Calculations on an N dangling bond (backed by two Si and one Ga) with added F near the interface of Si3N4 on the polar faces of GaN (1.4 Å into the amorphous Si3N4 from interface 1, the Ga face, (0001), of GaN against Si3N4) with HSE (remark: one site in one model) yield a total spin moment in charge state 0 of 0.00 μB, a length of the shortest bond formed by the F atom, with N, charge state 0 of 1.434 angstrom and an intrinsic atomic orbital (IAO) partial charge of F in charge state 0 of -0.21 e. Calculations on a single oxygen vacancy co-decorated with H and F near the amorphous HfO₂/amorphous InGaZnO₄ heterointerface (5.7 Å from interface 1 on the amorphous HfO₂ side) with HSE (remark: one site in one model) yield a total spin moment in charge state 0 of 0.00 μB. Calculations on interstitial H near the interface of amorphous La2O3 on amorphous SiO2 (1.6 Å into the amorphous La2O3 from interface 2, bonded to 1 La + 1 O at charge +1, bonded to 3 La at charge -1) with HSE (remark: one site in one model) yield a total spin moment in charge state +1 of 0.00 μB, a length of the shortest bond formed by the H atom, with O, charge state +1 of 0.968 angstrom and an intrinsic atomic orbital (IAO) partial charge of H in charge state +1 of 0.36 e. With HSE, we obtain for a Ga vacancy near the Al₂O₃/As-terminated In₀.₅Ga₀.₅As(001) interface (5.4 Å deep in In₀.₅Ga₀.₅As at the lower interface 2, As-terminated In₀.₅Ga₀.₅As(001)/Al₂O₃, 4 As neighbours) (remark: one site in one model; the defect moves or rebonds away from this site) a total spin moment in charge state 0 of 1 μB, a closest As–As distance across the vacancy at charge 0 of 2.48 angstrom and a maximum on-site spin moment from Hirshfeld partitioning, on In, charge state 0 of 0.20 μB.